Computed values

Calculations on β-CrPO4 (Cmcm, #63) with rSCAN (remark: not the ground state) yield a net magnetization of 0.50 μ_B/atom.

Calculations on CrW4N5 (I4/m, #87) (at 3 gigapascals) with r²SCAN yield a net magnetization of 0.32 μ_B/atom.